Simulation summary

formula & case & method & remark & result \\
\hline
Cu(100) (clean surface) & ordered monolayer of the phosphonic acid C11H26NO3P (R-PO(OH)2 → RPO3H* + ½ H2, R = 11-aminoundecyl), 4.51 molecules per square nanometre, with 2 in the computational cell & rev-vdW-DF2 & - & n(gauche) for the tail bonds 0 per cell; number of adsorbate–surface bonds averaged over the molecules 2.5 per molecule; average O–Cu bond length (molecule–surface) 2.05 Å \\
bare Au(111) & ordered monolayer of the phosphonic acid C12H24F3O3P (R-PO(OH)2 → RPO3H* + ½ H2, R = 12,12,12-trifluorododecyl), 3.92 molecules per nm², 2 per cell & rev-vdW-DF2 & without the herringbone reconstruction & n(gauche) for the tail bonds 0 per cell; number of adsorbate–surface bonds averaged over the molecules 2 per molecule; average O–Au bond length (molecule–surface) 2.31 Å \\
pristine RuO2(110) & ordered monolayer of the carboxylic acid C19H38O2 (R-COOH → RCOO* + H*, R = octadecyl, H* on a surface anion), 2.55 molecules per square nanometre, with 1 in the computational cell & rev-vdW-DF2 & r2SCAN+rVV10's magnetism here may be an artefact; without spin, though the layer may be magnetic & n(gauche) for the tail bonds 0 per cell; number of adsorbate–surface bonds averaged over the molecules 2 per molecule; average O–Ru bond length (molecule–surface) 2.09 Å \\
pristine GaN(10-10) & ordered monolayer of the thiol C11H22S (R-SH → RS* + H*, R = undec-10-enyl, H* on a surface anion), 4.06 molecules per square nanometre, with 2 in the computational cell & rev-vdW-DF2 & - & n(gauche) for the tail bonds 0 per cell; number of adsorbate–surface bonds averaged over the molecules 1.5 per molecule; average S–Ga bond length (molecule–surface) 2.42 Å \\
pristine NiAl(110) & ordered monolayer of the sulfonic acid C12H26O3S (R-SO3H → RSO3* + ½ H2, R = dodecyl), 4.33 molecules per square nanometre, with 1 in the computational cell & rev-vdW-DF2 & - & n(gauche) for the tail bonds 0 per cell; number of adsorbate–surface bonds averaged over the molecules 2 per molecule; average O–Al bond length (molecule–surface) 1.92 Å \\
Pt(111) (clean surface) & ordered monolayer of the alkyne C14H26 (R-C≡CH → RCC* + ½ H2, R = dodecyl), 4.28 molecules per square nanometre, with 2 in the computational cell & rev-vdW-DF2 & - & n(gauche) for the tail bonds 0 per cell; number of adsorbate–surface bonds averaged over the molecules 4.5 per molecule; average C–Pt bond length (molecule–surface) 2.10 Å \\
bare wurtzite ZnO(10-10) & ordered monolayer of the carboxylic acid C11H5F17O2 (R-COOH → RCOO* + H*, R = 1H,1H,2H,2H-perfluorodecyl, H* on a surface anion), 1.99 molecules per square nanometre, with 1 in the computational cell & rev-vdW-DF2 & - & n(gauche) for the tail bonds 0 per cell; number of adsorbate–surface bonds averaged over the molecules 2 per molecule; average O–Zn bond length (molecule–surface) 2.01 Å \\
Ta-terminated (0001) face of θ-TaN & ordered monolayer of the phosphonic acid C4H11O3P (R-PO(OH)2 → RPO3H* + ½ H2, R = butyl), 3.36 molecules per square nanometre, with 1 in the computational cell & rev-vdW-DF2 & a packing that reacted further is lower, so the layer may not last & n(gauche) for the tail bonds 0 per cell; number of adsorbate–surface bonds averaged over the molecules 3 per molecule; average O–Ta bond length (molecule–surface) 2.24 Å \\
pristine MgO(100) & ordered monolayer of the amine C4H11N (R-NH2 → RNH2*, R = butyl), 3.25 molecules per square nanometre, with 2 in the computational cell & rev-vdW-DF2 & - & n(gauche) for the tail bonds 0 per cell; number of adsorbate–surface bonds averaged over the molecules 1 per molecule; average N–Mg bond length (molecule–surface) 2.35 Å \\
clean α-Al2O3(0001) surface & ordered monolayer of the phosphonic acid C11H26NO3P (R-PO(OH)2 → RPO3H* + H*, R = 11-aminoundecyl, H* on a surface anion), 5.11 molecules per square nanometre, with 1 in the computational cell & rev-vdW-DF2 & protons moved, so the layer isn't quite the equation's product; includes a rearrangement of the surface & n(gauche) for the tail bonds 0 per cell; number of adsorbate–surface bonds averaged over the molecules 3 per molecule; average O–Al bond length (molecule–surface) 1.84 Å \\
bare AlN(10-10) & ordered monolayer of the carboxylic acid C7H5F9O2 (R-COOH → RCOO* + H*, R = 1H,1H,2H,2H-perfluorohexyl, H* on a surface anion), 2.16 molecules per nm², 1 per cell & rev-vdW-DF2 & - & n(gauche) for the tail bonds 0 per cell; number of adsorbate–surface bonds averaged over the molecules 2 per molecule; average O–Al bond length (molecule–surface) 1.88 Å \\
pristine RuAl(110) & ordered monolayer of the thiol C12H23F3S (R-SH → RS* + ½ H2, R = 12,12,12-trifluorododecyl), 3.99 molecules per square nanometre, with 1 in the computational cell & rev-vdW-DF2 & r2SCAN+rVV10's magnetism here may be an artefact & n(gauche) for the tail bonds 0 per cell; number of adsorbate–surface bonds averaged over the molecules 2 per molecule; average S–Ru bond length (molecule–surface) 2.34 Å \\
monoclinic HfO2(001) hydroxylated to 7.6 bridging OH nm⁻² & ordered monolayer of the silanetriol C8H20O3Si (O-H* + R-Si(OH)3 → O-Si(OH)2R* + H2O, R = octyl), 3.79 molecules per square nanometre, with 1 in the computational cell & rev-vdW-DF2 & the silanes aren't cross-linked & n(gauche) for the tail bonds 0 per cell; number of adsorbate–surface bonds averaged over the molecules 2 per molecule; Si_ads–O_surf bond distance 1.65 Å; O_ads–Hf_surf bond distance 2.39 Å \\
Rh(111) (clean surface) & ordered monolayer of the amine C10H6F17N (R-NH2 → RNH2*, R = 1H,1H,2H,2H-perfluorodecyl), 2.3 molecules per square nanometre, with 1 in the computational cell & rev-vdW-DF2 & - & n(gauche) for the tail bonds 0 per cell; number of adsorbate–surface bonds averaged over the molecules 1 per molecule; N_ads–Rh_surf bond distance 2.15 Å \\
bare rutile SnO2(110) & ordered monolayer of the sulfonic acid C8H18O3S (R-SO3H → RSO3* + H*, R = octyl, H* on a surface anion), 4.66 molecules per square nanometre, with 2 in the computational cell & rev-vdW-DF2 & sensitive to the slab's thickness; not every molecule is bonded to the surface & n(gauche) for the tail bonds 0 per cell; number of adsorbate–surface bonds averaged over the molecules 1 per molecule; average O–Sn bond length (molecule–surface) 2.15 Å \\
bare Ni(111) & ordered monolayer of the phosphonic acid C18H39O3P (R-PO(OH)2 → RPO3H* + ½ H2, R = octadecyl), 3.85 molecules per nm², 1 per cell & rev-vdW-DF2 & - & n(gauche) for the tail bonds 0 per cell; number of adsorbate–surface bonds averaged over the molecules 2 per molecule; average O–Ni bond length (molecule–surface) 1.96 Å \\
Ru(0001) (clean surface) & ordered monolayer of the phosphonic acid C10H6F17O3P (R-PO(OH)2 → RPO3H* + ½ H2, R = 1H,1H,2H,2H-perfluorodecyl), 2.27 molecules per square nanometre, with 1 in the computational cell & rev-vdW-DF2 & - & n(gauche) for the tail bonds 0 per cell; number of adsorbate–surface bonds averaged over the molecules 2 per molecule; average O–Ru bond length (molecule–surface) 2.12 Å \\
bare Pd(111) & ordered monolayer of the thiol C8H18S (R-SH → RS* + ½ H2, R = octyl), 5.09 molecules per nm², 1 per cell & rev-vdW-DF2 & r2SCAN+rVV10's magnetism here may be an artefact & n(gauche) for the tail bonds 0 per cell; number of adsorbate–surface bonds averaged over the molecules 3 per molecule; average S–Pd bond length (molecule–surface) 2.40 Å \\
pristine TiC(100) & ordered monolayer of the carboxylic acid C5H10O2 (R-COOH → RCOO* + ½ H2, R = butyl), 5.36 molecules per square nanometre, with 1 in the computational cell & rev-vdW-DF2 & - & n(gauche) for the tail bonds 0 per cell; number of adsorbate–surface bonds averaged over the molecules 2 per molecule; average O–Ti bond length (molecule–surface) 2.06 Å \\
Re(0001) (clean surface) & ordered monolayer of the amine C10H6F17N (R-NH2 → RNH2*, R = 1H,1H,2H,2H-perfluorodecyl), 3.81 molecules per square nanometre, with 1 in the computational cell & rev-vdW-DF2 & - & n(gauche) for the tail bonds 0 per cell; number of adsorbate–surface bonds averaged over the molecules 1 per molecule; N_ads–Re_surf bond distance 2.30 Å \\
Ag(111) (clean surface) & ordered monolayer of the phosphonic acid C11H25O4P (R-PO(OH)2 → RPO3H* + ½ H2, R = 11-hydroxyundecyl), 4.63 molecules per square nanometre, with 1 in the computational cell & rev-vdW-DF2 & - & n(gauche) for the tail bonds 0 per cell; number of adsorbate–surface bonds averaged over the molecules 3 per molecule; average O–Ag bond length (molecule–surface) 2.40 Å \\
Ta(110) (clean surface) & ordered monolayer of the phosphonic acid C11H25O4P (R-PO(OH)2 → RPO3H* + ½ H2, R = 11-hydroxyundecyl), 4.35 molecules per square nanometre, with 1 in the computational cell & rev-vdW-DF2 & - & n(gauche) for the tail bonds 0 per cell; number of adsorbate–surface bonds averaged over the molecules 2 per molecule; average O–Ta bond length (molecule–surface) 2.13 Å \\
bare Ga2O3(010) in its β phase & ordered monolayer of the carboxylic acid C19H38O2 (R-COOH → RCOO* + H*, R = octadecyl, H* on a surface anion), 4.37 molecules per square nanometre, with 3 in the computational cell & rev-vdW-DF2 & - & n(gauche) for the tail bonds 0 per cell; number of adsorbate–surface bonds averaged over the molecules 1.67 per molecule; average O–Ga bond length (molecule–surface) 1.99 Å \\